Q: What does r2SCAN give for CaRh$_2$In$_2$ (space group P4/mbm)?
A: The permittivity at 633 nm (ε1) is -1.0 and the permittivity at 633 nm (ε2) is 14.

Q: What does r2SCAN give for MgNbIr2 (space group I4/mmm)?
A: The permittivity at 633 nm (ε1) is 18 and the permittivity at 633 nm (ε2) is 24.

Q: What does r2SCAN give for Ti$_4$HgGaN$_2$ (space group P-6m2)?
A: The permittivity at 633 nm (ε1) is -0.13 and the permittivity at 633 nm (ε2) is 21.

Task: estimate the r2SCAN result for Ta$_4$Ru$_5$Ga (space group P4/mmm).
Answer: permittivity at 633 nm (ε1) 13 and permittivity at 633 nm (ε2) 22

Q: What does r2SCAN give for LiDyGe (space group P-62m)?
A: The permittivity at 633 nm (ε1) is 12 and the permittivity at 633 nm (ε2) is 22.

Q: What does r2SCAN give for MnFeN$_2$ (space group R3m)?
A: The permittivity at 633 nm (ε1) is 3.4 and the permittivity at 633 nm (ε2) is 16.

Q: What does r2SCAN give for CaLaMgSn (space group F-43m)?
A: The permittivity at 633 nm (ε1) is 5.2 and the permittivity at 633 nm (ε2) is 18.

Q: What does r2SCAN give for Y$_2$Pt$_4$CuAl$_3$ (space group P-4m2)?
A: The permittivity at 633 nm (ε1) is -8.1 and the permittivity at 633 nm (ε2) is 15.